First-principles data

Within rVV10, a freestanding sheet of SnSSe (#15) (3 layers) (remark: doubtful) is found to have an electron effective mass m* of 0.42 m_e. Experiment gives SiO2 (amorphous) an electron mass of 0.5 m_e (film, tunnelling effective mass, thermally grown thin oxide, Fowler-Nordheim tunnelling). SiO2 (#19) was studied in r²SCAN, where its electron effective mass m* equals 0.54 m_e. Within PBEsol, LaSbO4 (C2/c) is found to have an electron effective mass m* of 0.44 m_e. Within PBEsol, B5P2AsBiSb (#1) is found to have an electron effective mass m* of 0.28 m_e. Within rev-vdW-DF2, Ba4TeSe3S4 (#8) is found to have an electron effective mass m* of 0.67 m_e. the potassium indium phosphide KInP (#2) was studied in HSE06 (remark: doubtful), where its electron effective mass m* equals 0.38 m_e. Within r²SCAN, the cesium calcium zinc selenide Cs2CaZn2Se4 (#12) is found to have an electron effective mass m* of 0.26 m_e. Pb2SSe (#69) was studied in HSE06 (remark: doubtful), where its electron effective mass m* equals 0.16 m_e.